Al2ZnZr [Cmmm]
functional: HSE06 hybrid DFT
computed energy gap: 0.00 eV

CsRbAu2Te2Se4 [C2]
functional: DD-r²SCANH
computed energy gap: 2.09 eV

SSc2Te [R-3m], keeping the Y2TeS lattice
functional: r2SCAN meta-GGA
computed energy gap: 0.00 eV

Cd2SiO4 [C2/m]
functional: r²SCANh
computed energy gap: 2.38 eV

In4N2PSb [P3m1], (0001) plane strained biaxially by -3%
functional: WC
computed energy gap: 0.00 eV

Ag4Zn2Si2Se3S5 [P1]
functional: HSE06 hybrid DFT
computed energy gap: 2.60 eV

CuRuTi2 [Fm-3m]
functional: DFT-LDA
computed energy gap: 0.00 eV

Co2Fe3 [C2/m], (001) plane strained biaxially by -1.2%
functional: HSE06 hybrid DFT
computed energy gap: 0.00 eV

O6SbTeTl [P312], +2% (0001) biaxial strain, out-of-plane dimension fixed
functional: HSE06 hybrid DFT
computed energy gap: 2.62 eV

B2Lu2O4SSe [Cm]
functional: DFT (PBEsol)
computed energy gap: 2.52 eV

Pt2Se8SnTi [P2/m]
functional: HISS
computed energy gap: 0.83 eV

GaHf2N [P6_3/mmc]
functional: PBEsol+SOC
computed energy gap: 0.00 eV